First-principles data

Crystal & System & Theory & Remark & Electric quadrupole interaction constant C_Q(⁶⁷Zn) [MHz] \\
\hline
amorphous InGaZnO4 & Zn atom (bonded to 4 O; 3.73 Å from the defect) at interstitial H (charge -1; as a hydroxyl; nearest metals Zn at 2.4 Å, Ga at 2.6 Å, In at 2.6 Å, In at 2.9 Å and Zn at 3.2 Å) & HSE06 on r2SCAN geometries & such values missed their lab check; a learned potential made the glass; it may ionize in a larger cell; metals trap two of the electrons, and in HSE06 such forms are almost never as stable as charge +1; includes a lasting rearrangement of the glass & -17.7 \\